Computed values

Calculations on ScInW2O8 in P-3m1, No. 164 with GGA-PBEsol yield an enthalpy of formation of -2.30 eV atom⁻¹.
Calculations on Li2AlGaSe4 in Pc with r²SCAN yield an enthalpy of formation of -1.17 eV atom⁻¹.
With SCAN, we obtain for Sr2LaTaO6 in C2/m (remark: doubtful: it includes the strain energy of another functional's geometry) an enthalpy of formation of -3.42 eV atom⁻¹.
With SevenNet-l3i5 (machine-learned potential), we obtain for CoNi3B4 in Cm an enthalpy of formation of -0.29 eV atom⁻¹.
Calculations on CaMgW2O8 in I-4 with r²SCAN yield an enthalpy of formation of -2.69 eV atom⁻¹.
Calculations on CsRb4I5 in R-3m, No. 166 with HSE yield an enthalpy of formation of -1.72 eV atom⁻¹.
With GGA-PBEsol, we obtain for Sr2AlGeBi in P21/m, No. 11 an enthalpy of formation of -0.57 eV atom⁻¹.
Calculations on Mg2Cu3Ga in P63/mmc, No. 194 with TPSS (remark: doubtful: it includes the strain energy of another functional's geometry) yield an enthalpy of formation of -0.21 eV atom⁻¹.
With MACE-MPA-0 (machine-learned potential), we obtain for Zr3Fe2CoGa3 in P-6, No. 174 an enthalpy of formation of -0.44 eV atom⁻¹.
Calculations on a 2D form of Sc2CF2 in P-3m1, No. 164 (1 layer) with DFT-LDA (remark: doubtful: it includes the strain energy of another functional's geometry) yield an enthalpy of formation of -2.62 eV atom⁻¹.
Calculations on RhCu5 in Cmmm with GGA-PBEsol yield an enthalpy of formation of 0.03 eV atom⁻¹.
Calculations on CoNi2Zn in I4/mmm, No. 139 with HSE (remark: doubtful: it includes the strain energy of another functional's geometry) yield an enthalpy of formation of -0.14 eV atom⁻¹.
Calculations on CaPd4Ge2 in P42/mnm, No. 136 with PET-OMat-S (machine-learned potential) yield an enthalpy of formation of -0.67 eV atom⁻¹.
With HSE, we obtain for Ni6Au2SnPb11 in Pm (remark: doubtful: it includes the strain energy of another functional's geometry) an enthalpy of formation of 0.02 eV atom⁻¹.
Calculations on HfPdZn2 in F-43m, No. 216 with MS-PBEl (remark: doubtful: it includes the strain energy of another functional's geometry) yield an enthalpy of formation of -0.45 eV atom⁻¹.
With MACE-MPA-0 (machine-learned potential), we obtain for BaIn6Ga2 in P4/mmm, No. 123 (remark: doubtful: it relaxed to a cell whose proportions differ from the given one's by over 8%) an enthalpy of formation of -0.18 eV atom⁻¹.
Calculations on β′-Mg9Si5 with AM05 (remark: doubtful: it includes the strain energy of another functional's geometry) yield an enthalpy of formation of -0.11 eV atom⁻¹.
Calculations on BaSeAsPO8 in Cm with r²SCAN yield an enthalpy of formation of -1.84 eV atom⁻¹.
Calculations on Fe6AlSi5 in Immm, No. 71 with HSE (remark: doubtful: it includes the strain energy of another functional's geometry) yield an enthalpy of formation of -0.02 eV atom⁻¹.
Calculations on Zr3CP in Cmcm, No. 63 with HSE (remark: doubtful: it includes the strain energy of another functional's geometry) yield an enthalpy of formation of -1.21 eV atom⁻¹.
With GGA-PBEsol, we obtain for LaCoB2 in Cc, No. 9 an enthalpy of formation of -0.21 eV atom⁻¹.
Calculations on Ir2Cu3Al3 in P3m1, No. 156 with GGA-PBEsol yield an enthalpy of formation of -0.35 eV atom⁻¹.
With HSE, we obtain for spinel ZnGa2O4 in Fd-3m, No. 227 (remark: doubtful: it includes the strain energy of another functional's geometry) an enthalpy of formation of -1.92 eV atom⁻¹.
Calculations on Mg2NiO4 in Cmmm, No. 65 with BEEF-vdW yield an enthalpy of formation of -1.98 eV atom⁻¹.
With HSE, we obtain for Cd2HgSSe2 in Cmc21 an enthalpy of formation of -0.60 eV atom⁻¹.
With MS2, we obtain for HfZrTiS3Se3 in R3, No. 146 (remark: doubtful: it includes the strain energy of another functional's geometry) an enthalpy of formation of -1.46 eV atom⁻¹.
Calculations on LaCu2GaSn in P4/nmm with HSE (remark: doubtful: it includes the strain energy of another functional's geometry) yield an enthalpy of formation of -0.54 eV atom⁻¹.
With GGA-PBEsol, we obtain for ZrCuAl in P-6m2 an enthalpy of formation of -0.40 eV atom⁻¹.
Calculations on Pd6Pt2In in Immm, No. 71 with SevenNet-0 (machine-learned potential) yield an enthalpy of formation of -0.18 eV atom⁻¹.
Calculations on Pb2CdSn2S5 in R-3m, No. 166 with GGA-PBEsol yield an enthalpy of formation of -0.51 eV atom⁻¹.
With r²SCAN, we obtain for Ba2LaAg6 in P6/mmm, No. 191 an enthalpy of formation of -0.26 eV atom⁻¹.
Calculations on Sc2N in I41/amd, No. 141 with DFT-LDA (remark: doubtful: it includes the strain energy of another functional's geometry) yield an enthalpy of formation of -1.67 eV atom⁻¹.